Relaxed structures from a DFT study of these cases:
- the reaction Fe(hfac)* + F* + Hhfac(g) → Fe(hfac)2* + HF(g) at a top Fe atom (originally bonded to 5 F) on FeF3(01-12) at its fivefold site
- the reaction Fe(hfac)2* + F* → Fe vacancy + FeF(hfac)2(g) at a top Fe atom (originally bonded to 5 F) on FeF3(01-12) at its fivefold site
- the reaction Fe* + 3 F* → Fe vacancy + FeF3(g) at a top Fe atom (originally bonded to 5 F) on FeF3(01-12) at its fivefold site
- the reaction Fe* + 3 F* + 2 Hhfac(g) → Fe vacancy + FeF(hfac)2(g) + 2 HF(g) at a top Fe atom (originally bonded to 5 F) on FeF3(01-12) at its fivefold site
- the vacancy left by removing a top Fe atom (originally bonded to 5 F) and 3 F on FeF3(01-12) at its fivefold site
- the etch reaction FeF3(s) + 2 Hhfac(g) → FeF(hfac)2(g) + 2 HF(g) of bulk FeF3 (R-3c)
- a top Fe atom (originally bonded to 5 F) carrying 1 hfac (the surface has 1 F fewer) on FeF3(01-12) at its fivefold site
- a top Fe atom (originally bonded to 5 F) carrying 2 hfac (the surface has 2 F fewer) on FeF3(01-12) at its fivefold site

They can include metastable forms and reference structures, such as a clean host or a free molecule. Learned potentials proposed many of the starting structures, and made any amorphous part.

A slab (C10F100Fe30H2O4), relaxed in r2SCAN+rVV10 with the first 35 atoms held:
146
Lattice="11.2976 0 0 0.6226 11.7388 0 0 0 30" pbc="T T F"
F 10.87 0.518 6
F 6.476 2.865 6
F 2.081 5.213 6
F 8.985 7.561 6
F 4.59 9.909 6
F 7.945 0.934 7.412
F 1.896 1.211 7.366
F 3.55 3.282 7.412
F 8.799 3.559 7.366
F 10.453 5.63 7.413
F 4.404 5.906 7.366
F 6.058 7.978 7.412
F 11.307 8.254 7.366
F 1.664 10.325 7.412
F 6.913 10.602 7.366
Fe 0.173 0.32 7.643
Fe 7.076 2.668 7.643
Fe 2.681 5.016 7.643
Fe 9.584 7.363 7.643
Fe 5.19 9.711 7.643
Fe 3.586 1.542 8.136
Fe 10.489 3.89 8.136
Fe 6.094 6.238 8.136
Fe 1.7 8.586 8.136
Fe 8.603 10.933 8.136
F 5.468 1.692 8.249
F 1.074 4.04 8.248
F 7.977 6.388 8.249
F 3.582 8.736 8.249
F 10.486 11.083 8.249
F 10.709 2.02 8.266
F 6.314 4.368 8.265
F 1.92 6.716 8.266
F 8.823 9.063 8.266
F 4.428 11.411 8.266
F 0.755 0.18 9.596
F 7.645 2.513 9.601
F 10.176 7.235 9.607
F 5.81 9.524 9.573
F 3.202 4.911 9.664
F 5.557 6.709 9.841
F 3.075 1.907 9.865
F 9.972 4.313 9.854
F 1.311 9.008 9.893
F 8.036 11.33 9.85
F 9.693 0.377 11.01
F 7.098 4.826 11.019
F 7.824 7.427 11.031
F 0.184 2.49 11.076
F 5.314 2.649 11.094
F 0.918 5.079 11.13
F 9.586 9.532 11.052
F 4.583 0.049 11.204
F 2.741 7.213 11.193
F 3.523 9.788 11.319
Fe 5.409 9.905 11.322
Fe 0.274 0.591 11.365
Fe 7.204 2.929 11.379
Fe 9.716 7.636 11.386
Fe 2.8 5.295 11.507
Fe 6.274 6.448 11.65
Fe 3.732 1.738 11.7
Fe 10.654 4.127 11.715
Fe 8.776 11.166 11.687
Fe 1.884 8.816 11.818
F 2.099 0.779 11.988
F 7.29 1.106 12.002
F 9.012 3.149 11.992
F 2.901 3.409 12.019
F 4.684 5.46 11.965
F 9.765 5.814 12.001
F 11.531 7.86 12.021
F 7.133 10.184 12.043
F 0.98 10.507 11.993
F 5.442 8.163 12.076
F 11.033 1.033 13.214
F 6.663 3.424 13.215
F 9.172 8.112 13.228
F 2.355 5.708 13.317
F 6.939 6.349 13.402
F 9.446 11.043 13.414
F 4.311 1.41 13.483
F 11.182 3.968 13.487
F 2.436 8.831 13.596
F 3.809 3.9 14.575
F 4.557 6.557 14.57
F 7.081 11.366 14.609
F 1.994 1.764 14.682
F 8.238 1.663 14.826
F 8.92 4.191 14.8
F 11.398 8.858 14.818
F 10.663 6.318 14.895
Fe 0.303 0.886 14.974
Fe 7.281 3.279 14.97
Fe 9.752 7.966 14.993
F 1.919 11.027 15.095
Fe 3.836 2.163 15.192
Fe 2.97 5.594 15.233
Fe 6.33 6.757 15.226
F 6.212 8.689 15.17
Fe 8.746 11.469 15.26
Fe 10.78 4.43 15.444
F 5.747 2.306 15.582
F 1.369 4.567 15.587
F 6.504 4.872 15.636
F 8.224 7.012 15.622
Fe 1.921 9.107 15.594
F 9.043 9.591 15.631
F 10.714 11.724 15.641
F 10.967 2.48 15.731
F 2.045 7.2 15.66
F 3.782 9.213 16.127
F 3.68 5.238 16.825
F 3.451 1.688 16.854
F 5.699 7.114 16.963
Fe 5.506 9.124 16.987
O 7.616 0.158 17.073
F 10.28 4.755 17.113
F 7.91 3.162 17.224
F 1.223 9.392 17.198
O 5.571 11.03 17.3
F 9.842 7.781 17.687
O 7.381 9.074 17.675
C 7.197 1.01 17.896
F 9.419 1.829 18.055
C 4.946 0.118 18.243
C 8.157 2.181 18.176
C 5.975 1.014 18.551
F 3.301 11.26 18.622
C 7.789 8.452 18.687
C 9.327 8.395 18.779
O 4.931 8.699 18.825
F 9.815 9.634 18.818
C 3.721 0.114 19.184
H 5.79 1.761 19.308
F 7.963 2.757 19.353
F 3.379 1.341 19.574
C 7 7.9 19.695
C 5.618 8.088 19.69
F 9.751 7.729 19.849
F 4.683 11.158 20.294
F 4.004 6.531 20.379
H 7.464 7.381 20.518
C 4.775 7.518 20.842
F 3.99 8.464 21.357
F 5.539 7.025 21.827

A slab (C10F100Fe30H2O4), relaxed in r2SCAN+rVV10 with the first 35 atoms held:
146
Lattice="11.2976 0 0 0.6226 11.7388 0 0 0 30" pbc="T T F"
F 10.87 0.518 6
F 6.476 2.865 6
F 2.081 5.213 6
F 8.985 7.561 6
F 4.59 9.909 6
F 7.945 0.934 7.412
F 1.896 1.211 7.366
F 3.55 3.282 7.412
F 8.799 3.559 7.366
F 10.453 5.63 7.413
F 4.404 5.906 7.366
F 6.058 7.978 7.412
F 11.307 8.254 7.366
F 1.664 10.325 7.412
F 6.913 10.602 7.366
Fe 0.173 0.32 7.643
Fe 7.076 2.668 7.643
Fe 2.681 5.016 7.643
Fe 9.584 7.363 7.643
Fe 5.19 9.711 7.643
Fe 3.586 1.542 8.136
Fe 10.489 3.89 8.136
Fe 6.094 6.238 8.136
Fe 1.7 8.586 8.136
Fe 8.603 10.933 8.136
F 5.468 1.692 8.249
F 1.074 4.04 8.248
F 7.977 6.388 8.249
F 3.582 8.736 8.249
F 10.486 11.083 8.249
F 10.709 2.02 8.266
F 6.314 4.368 8.265
F 1.92 6.716 8.266
F 8.823 9.063 8.266
F 4.428 11.411 8.266
F 0.752 0.177 9.605
F 7.629 2.511 9.607
F 3.227 4.917 9.62
F 10.173 7.233 9.609
F 5.804 9.549 9.586
F 9.946 4.313 9.845
F 5.562 6.726 9.838
F 3.134 1.825 9.892
F 1.297 9.016 9.889
F 8.049 11.328 9.857
F 9.703 0.37 11.03
F 7.073 4.824 11.023
F 7.822 7.423 11.049
F 0.167 2.484 11.064
F 0.885 5.11 11.072
F 2.73 7.217 11.131
F 9.594 9.526 11.057
F 5.297 2.66 11.152
F 4.588 0.052 11.34
F 3.524 9.782 11.312
Fe 5.413 9.915 11.343
Fe 0.284 0.587 11.378
Fe 7.192 2.923 11.384
Fe 2.774 5.297 11.431
Fe 9.719 7.633 11.388
Fe 6.261 6.451 11.649
Fe 10.647 4.125 11.693
Fe 8.784 11.161 11.699
Fe 3.725 1.757 11.801
Fe 1.89 8.811 11.804
F 2.781 3.413 11.854
F 4.642 5.493 11.94
F 2.091 0.781 12.027
F 7.296 1.1 12.013
F 9.004 3.153 11.985
F 9.761 5.811 12.003
F 11.539 7.856 12.02
F 7.153 10.165 12.048
F 0.995 10.495 12.008
F 5.44 8.166 12.093
F 11.068 1.021 13.237
F 6.679 3.43 13.224
F 2.281 5.78 13.249
F 9.194 8.111 13.24
F 6.933 6.331 13.405
F 9.473 11.032 13.421
F 11.195 3.946 13.456
F 4.23 1.508 13.591
F 2.477 8.769 13.587
F 3.808 3.932 14.066
F 4.601 6.427 14.628
F 7.138 11.304 14.658
F 8.242 1.638 14.847
F 1.96 1.906 14.777
F 8.923 4.182 14.754
F 10.678 6.278 14.841
F 11.494 8.75 14.841
Fe 0.37 0.878 14.99
Fe 7.296 3.252 14.967
Fe 2.99 5.44 15.024
Fe 9.805 7.936 14.991
F 1.949 10.988 15.096
Fe 6.394 6.718 15.243
F 6.257 8.629 15.19
Fe 3.8 2.461 15.335
Fe 8.806 11.441 15.284
Fe 10.756 4.394 15.41
F 1.346 4.602 15.519
F 5.739 2.388 15.609
F 8.275 6.977 15.631
Fe 2.02 9.031 15.572
F 10.768 11.716 15.648
F 10.929 2.466 15.724
F 6.577 4.858 15.689
F 2.299 7.083 15.714
F 9.142 9.564 15.65
F 3.86 9.215 16.122
F 3.663 4.19 16.376
F 3.519 1.416 16.755
F 5.649 7.036 16.962
Fe 5.559 9.063 17.017
O 7.701 0.121 17.112
F 10.294 4.766 17.082
F 7.991 3.133 17.22
F 1.325 9.263 17.185
O 5.7 10.941 17.357
O 7.453 8.927 17.646
F 9.932 7.706 17.664
C 7.261 0.99 17.908
F 9.479 1.81 18.103
C 5.021 0.078 18.249
C 8.214 2.165 18.188
C 6.026 1.006 18.537
F 3.379 11.185 18.608
C 7.872 8.347 18.678
C 9.41 8.301 18.763
F 9.885 9.546 18.816
O 5.018 8.648 18.873
C 3.778 0.078 19.164
H 5.819 1.777 19.264
F 7.995 2.757 19.355
F 3.407 1.31 19.512
C 7.096 7.839 19.718
C 5.718 8.058 19.74
F 9.844 7.628 19.825
F 4.735 11.161 20.301
H 7.567 7.339 20.548
F 3.684 7.307 20.692
C 4.937 7.625 20.993
F 5.514 6.569 21.585
F 4.921 8.634 21.879

A slab (C10F100Fe30H2O4), relaxed in r2SCAN+rVV10 with the first 35 atoms held:
146
Lattice="11.2976 0 0 0.6226 11.7388 0 0 0 30" pbc="T T F"
F 10.87 0.518 6
F 6.476 2.865 6
F 2.081 5.213 6
F 8.985 7.561 6
F 4.59 9.909 6
F 7.945 0.934 7.412
F 1.896 1.211 7.366
F 3.55 3.282 7.412
F 8.799 3.559 7.366
F 10.453 5.63 7.413
F 4.404 5.906 7.366
F 6.058 7.978 7.412
F 11.307 8.254 7.366
F 1.664 10.325 7.412
F 6.913 10.602 7.366
Fe 0.173 0.32 7.643
Fe 7.076 2.668 7.643
Fe 2.681 5.016 7.643
Fe 9.584 7.363 7.643
Fe 5.19 9.711 7.643
Fe 3.586 1.542 8.136
Fe 10.489 3.89 8.136
Fe 6.094 6.238 8.136
Fe 1.7 8.586 8.136
Fe 8.603 10.933 8.136
F 5.468 1.692 8.249
F 1.074 4.04 8.248
F 7.977 6.388 8.249
F 3.582 8.736 8.249
F 10.486 11.083 8.249
F 10.709 2.02 8.266
F 6.314 4.368 8.265
F 1.92 6.716 8.266
F 8.823 9.063 8.266
F 4.428 11.411 8.266
F 7.647 2.529 9.613
F 3.267 4.877 9.603
F 10.151 7.224 9.6
F 5.796 9.531 9.573
F 0.705 0.206 9.653
F 8.028 11.369 9.836
F 3.119 1.91 9.875
F 9.968 4.298 9.853
F 5.615 6.662 9.878
F 1.258 9.01 9.871
F 9.58 9.52 11.03
F 9.703 0.383 11.079
F 0.194 2.479 11.121
F 5.331 2.676 11.078
F 0.921 5.074 11.063
F 2.724 7.192 11.069
F 7.801 7.428 11.116
F 7.085 4.836 11.17
F 4.593 0.06 11.274
F 3.498 9.784 11.329
Fe 5.387 9.919 11.32
Fe 7.208 2.923 11.396
Fe 2.801 5.294 11.376
Fe 9.699 7.622 11.379
Fe 0.296 0.588 11.494
Fe 8.778 11.162 11.633
Fe 10.663 4.11 11.705
Fe 3.757 1.774 11.751
Fe 6.261 6.469 11.776
Fe 1.862 8.788 11.757
F 2.147 0.789 11.993
F 7.293 1.086 12.029
F 9.022 3.143 11.99
F 2.899 3.465 11.986
F 4.624 5.516 12.011
F 9.766 5.797 11.967
F 11.511 7.822 11.977
F 7.14 10.176 11.983
F 0.986 10.46 11.989
F 5.396 8.189 12.088
F 2.279 5.734 13.232
F 11.162 0.945 13.348
F 6.684 3.3 13.265
F 9.206 8.099 13.252
F 9.403 10.992 13.393
F 4.37 1.636 13.5
F 11.231 3.969 13.466
F 2.335 8.507 13.519
F 6.785 6.459 13.575
F 9.868 5.792 14.722
F 7.18 10.343 14.657
F 2.179 0.856 14.807
F 3.062 3.522 14.837
F 1.04 10.426 14.808
F 9.038 3.091 14.85
F 4.649 5.648 14.892
Fe 7.164 2.994 15.029
Fe 2.769 5.362 14.985
Fe 9.654 7.633 14.993
F 11.507 7.816 15.062
Fe 8.716 11.082 15.196
Fe 0.317 0.554 15.25
F 7.355 1.111 15.324
Fe 10.636 4.114 15.419
Fe 3.761 1.747 15.451
F 5.677 8.332 15.513
Fe 1.867 8.831 15.515
F 3.553 9.725 15.485
F 9.724 0.241 15.601
F 0.204 2.436 15.647
F 7.186 4.766 15.585
Fe 6.261 6.523 15.578
F 4.673 0.065 15.684
F 5.45 2.743 15.737
F 1.059 5.018 15.699
F 9.514 9.412 15.7
F 2.701 7.073 15.772
F 8.061 7.267 15.911
Fe 5.143 10.032 16.521
F 10.014 4.432 17.046
O 0.779 0.225 17.093
F 3.203 2.118 17.099
F 1.409 9.057 17.209
F 5.821 6.2 17.277
O 6.97 10.196 17.278
O 3.978 11.12 17.745
F 9.97 1.64 17.872
O 4.727 8.68 17.942
F 9.335 10.929 17.915
C 7.459 9.512 18.24
C 0.814 0.66 18.272
F 9.732 8.862 18.458
C 8.894 9.885 18.641
C 10.905 1.47 18.801
C 5.512 8.159 18.763
C 3.71 11.683 18.825
C 6.856 8.51 18.966
F 5.377 0.368 19.234
C 1.858 0.506 19.174
F 11.304 2.673 19.229
F 3.829 6.533 19.175
C 4.873 7.135 19.721
H 7.421 8.005 19.736
F 10.35 0.826 19.843
C 4.234 0.043 19.85
F 8.945 10.238 19.929
H 1.756 0.957 20.149
F 5.755 6.217 20.121
F 5.036 10.586 20.442
F 4.002 0.941 20.807
F 4.45 7.801 20.814

A slab (C10F100Fe30H2O4), relaxed in r2SCAN+rVV10 with the first 35 atoms held:
146
Lattice="11.2976 0 0 0.6226 11.7388 0 0 0 30" pbc="T T F"
F 10.87 0.518 6
F 6.476 2.865 6
F 2.081 5.213 6
F 8.985 7.561 6
F 4.59 9.909 6
F 7.945 0.934 7.412
F 1.896 1.211 7.366
F 3.55 3.282 7.412
F 8.799 3.559 7.366
F 10.453 5.63 7.413
F 4.404 5.906 7.366
F 6.058 7.978 7.412
F 11.307 8.254 7.366
F 1.664 10.325 7.412
F 6.913 10.602 7.366
Fe 0.173 0.32 7.643
Fe 7.076 2.668 7.643
Fe 2.681 5.016 7.643
Fe 9.584 7.363 7.643
Fe 5.19 9.711 7.643
Fe 3.586 1.542 8.136
Fe 10.489 3.89 8.136
Fe 6.094 6.238 8.136
Fe 1.7 8.586 8.136
Fe 8.603 10.933 8.136
F 5.468 1.692 8.249
F 1.074 4.04 8.248
F 7.977 6.388 8.249
F 3.582 8.736 8.249
F 10.486 11.083 8.249
F 10.709 2.02 8.266
F 6.314 4.368 8.265
F 1.92 6.716 8.266
F 8.823 9.063 8.266
F 4.428 11.411 8.266
F 7.668 2.519 9.592
F 3.277 4.871 9.591
F 10.162 7.249 9.608
F 5.825 9.53 9.568
F 0.681 0.192 9.663
F 3.044 1.952 9.84
F 9.963 4.316 9.847
F 5.573 6.685 9.855
F 1.262 9.015 9.874
F 8.112 11.286 9.896
F 5.324 2.719 10.981
F 0.917 5.075 11.019
F 0.187 2.468 11.111
F 7.086 4.843 11.084
F 2.728 7.193 11.05
F 7.808 7.432 11.057
F 4.58 0.079 11.167
F 9.694 0.349 11.24
F 9.568 9.538 11.187
F 3.503 9.789 11.282
Fe 5.384 9.935 11.3
Fe 7.202 2.936 11.364
Fe 2.794 5.294 11.355
Fe 9.7 7.622 11.386
Fe 0.307 0.578 11.5
Fe 3.754 1.798 11.655
Fe 10.666 4.111 11.692
Fe 6.258 6.467 11.706
Fe 1.877 8.783 11.757
Fe 8.753 11.165 11.823
F 2.17 0.783 11.985
F 7.244 1.111 11.999
F 9.028 3.135 11.963
F 2.88 3.47 11.973
F 4.624 5.51 11.988
F 9.771 5.799 11.993
F 11.528 7.82 11.99
F 1.011 10.449 12.027
F 5.411 8.19 12.056
F 7.061 10.232 12.127
F 6.73 3.35 13.231
F 2.251 5.736 13.199
F 9.148 8.074 13.237
F 11.193 0.956 13.348
F 4.498 1.743 13.343
F 11.31 4.006 13.428
F 6.868 6.386 13.468
F 2.504 8.541 13.493
F 9.119 11.085 13.671
F 2.126 1.759 14.628
F 8.995 3.993 14.661
F 4.561 6.41 14.712
F 1.966 10.812 14.712
F 3.825 3.893 14.801
F 10.707 6.208 14.785
F 11.483 8.684 14.756
Fe 2.901 5.522 14.922
Fe 9.81 7.843 14.945
Fe 7.329 3.193 14.988
F 6.242 8.706 15.072
F 4.734 11.729 15.15
Fe 0.565 0.766 15.191
Fe 3.932 1.937 15.245
F 8.236 1.548 15.429
Fe 10.805 4.325 15.377
Fe 6.362 6.794 15.386
Fe 2.023 9.022 15.436
F 5.827 2.24 15.586
F 11.012 2.446 15.579
F 6.67 4.806 15.646
F 7.107 11.16 15.554
F 1.423 4.598 15.663
F 8.295 6.976 15.684
F 2.236 7.082 15.735
Fe 8.988 11.349 15.714
F 10.873 11.549 15.654
F 3.899 9.225 15.795
F 9.202 9.403 15.802
Fe 5.477 10.243 16.171
O 1.292 0.591 16.98
F 3.6 2.292 16.957
F 10.158 4.751 16.971
F 5.767 6.872 17.052
F 1.394 9.34 17.061
O 6.526 9.49 17.619
O 4.402 11.148 17.592
O 8.943 11.235 17.641
C 1.419 1.037 18.147
F 10.499 1.924 18.108
F 0.87 3.307 18.214
C 3.644 0.143 18.596
F 5.96 0.584 18.615
C 0.417 2.112 18.618
C 9.126 10.48 18.642
C 7.073 9.087 18.658
F 11.416 11.053 18.78
C 2.475 0.777 19.012
C 8.346 9.444 19.123
F 4.98 8.147 19.282
C 4.912 0.404 19.429
F 6.749 6.892 19.505
C 10.325 10.876 19.524
C 6.269 8.135 19.585
H 2.492 1.303 19.953
F 0.312 2.14 19.952
H 8.679 8.965 20.031
F 9.416 0.288 20.15
F 4.812 1.465 20.224
F 5.798 11.072 20.207
F 10.61 9.962 20.457
F 6.402 8.527 20.866

A molecule (C10F13FeH2O4, net moment 5 μB), relaxed in r2SCAN+rVV10:
30
C10F13FeH2O4
Fe 0.645 0.126 0.453
F 2.072 0.404 1.455
O 1.005 -1.538 -0.563
C 0.73 -2.729 -0.257
C 1.375 -3.764 -1.192
F 2.702 -3.623 -1.185
F 0.937 -3.578 -2.442
F 1.085 -5.02 -0.831
C -0.079 -3.157 0.791
C -0.697 -2.221 1.613
C -1.629 -2.696 2.74
F -1.696 -4.032 2.81
F -2.864 -2.228 2.532
F -1.196 -2.237 3.916
O -0.6 -0.967 1.541
H -0.244 -4.21 0.951
O -0.602 1.617 0.846
C -0.71 2.733 0.27
C -1.636 3.713 1.009
F -1.72 4.895 0.385
F -2.867 3.197 1.092
F -1.183 3.925 2.246
C -0.108 3.121 -0.922
C 0.698 2.221 -1.613
C 1.324 2.637 -2.954
F 2.653 2.526 -2.891
F 1.024 3.9 -3.281
F 0.879 1.837 -3.928
O 0.983 1.042 -1.272
H -0.281 4.106 -1.319

A molecule (C10F13FeH2O4, net moment 5 μB), relaxed in r2SCAN+rVV10:
30
C10F13FeH2O4
Fe -0.008 0.053 0.803
F -0.025 0.168 2.566
O 1.732 -0.787 0.347
C 2.005 -2.007 0.186
C 3.511 -2.285 0.062
F 4.003 -1.643 -1.003
F 4.148 -1.846 1.15
F 3.774 -3.59 -0.078
C 1.101 -3.061 0.097
C -0.265 -2.807 0.165
C -1.262 -3.967 0.016
F -0.647 -5.147 -0.125
F -2.051 -4.033 1.091
F -2.031 -3.766 -1.06
O -0.821 -1.687 0.324
H 1.456 -4.067 -0.046
O 0.817 1.716 0.115
C 0.265 2.805 -0.201
C 1.266 3.937 -0.479
F 0.655 5.087 -0.79
F 2.03 4.147 0.596
F 2.06 3.598 -1.501
C -1.098 3.046 -0.327
C -2.005 2.011 -0.117
C -3.509 2.269 -0.304
F -3.983 1.488 -1.281
F -3.767 3.543 -0.626
F -4.166 1.981 0.822
O -1.737 0.824 0.207
H -1.45 4.024 -0.608
